Simulation summary

At the PET-OMAD-S (machine-learned potential) level, corderoite (Hg3S2Cl2) (at 2 gigapascals) shows a lowest optical-branch frequency at the BZ center (negative for an imaginary mode) of 26.94 cm-1.
According to MACE-MPA-0 (machine-learned potential), SnPbGe2 [P-4m2] has a lowest optical-branch frequency at the BZ center (negative for an imaginary mode) of 37.73 cm-1.
At the PET-OMat-S (machine-learned potential) level, Ge6SnSe7 [I4/mmm] shows a lowest optical-branch frequency at the BZ center (negative for an imaginary mode) of -102.7 cm-1.
According to MACE-MPA-0 (machine-learned potential), V4ZnPbC2 [P-6m2] has a lowest optical-branch frequency at the BZ center (negative for an imaginary mode) of 56.33 cm-1.